DFT results

monoclinic CaScGaSiO6 (110) surface in P2_1/c by DFT (r2SCAN) -> IP 6.90 eV
hexagonal Cu5Al in P-62m by DFT (r2SCAN) -> average volume per atom 11.8 Å3/atom
Cu15O16 in P-1 by r2SCAN+U+rVV10 -> theoretical density 6.18 g cm⁻³, E_hull (compound itself excluded from the hull) 40 meV per atom, N(EF) 0.07 per eV per atom
tetragonal CsMgAs in P4/nmm, elements: metals by DFT (r2SCAN) -> lowest E_f (antisite pair) 4.93 eV
cubic Li2RhSb in F-43m by r2SCAN+rVV10 -> bulk modulus B 94 GPa
cubic ScPtAs in F-43m by DFT (r2SCAN) -> average volume per atom 19.2 Å3/atom
tetragonal MgZnO2 in P4/mmm by DFT (r2SCAN) -> m*_DOS,e 0.27 m₀, density of states effective mass of holes mdh 2.70 m₀, electron effective mass in the lightest direction 0.27 m₀, electron effective mass in the heaviest direction 0.27 m₀, abs(Ec↑ − Ec↓) 0.00 eV, minimum VB1–VB2 splitting over states near the VBM 0.08 eV
CsCl-type SrO (221) surface by DFT (r2SCAN) (remark: perhaps lowered by a distortion) -> surface energy γ 0.81 J/m^2